hydrogenated amorphous silicon carbonitride (SiCN:H) with 39% H (modelled as Si36N22C28H54), one Ne atom, at one cell's bottleneck, centred 2.17 Å from the nearest atom of the undisturbed glass, closest contact Ne to H 2.28 Å; transition-state theory on r²SCAN+rVV10 (remark: not checked against measurements; the glass is a bond-switching model; uncertain by an order of magnitude or more; a real film may be far more permeable); log10 P at 25 °C for that cell (dilute-gas permeability P in mol/(m·s·Pa)) -13.7; log10 P at 200 °C for that cell (dilute-gas permeability P in mol/(m·s·Pa)) -13.5; log10 P at 400 °C for that cell (dilute-gas permeability P in mol/(m·s·Pa)) -13.4
GaAs in #216, ordered substitutional alloy with Ge occupying 1/8 of the Ga sites, neutral Ga7GeAs8 cell of symmetry F-43m, in tension along [111], other stresses relaxed; HSE06 on r²SCAN geometries (remark: on a coarse k-mesh that may miss the band edges); E_LUMO − E_HOMO at the r²SCAN σ_max (0 in case of carrier doping by the impurity) 0.00 eV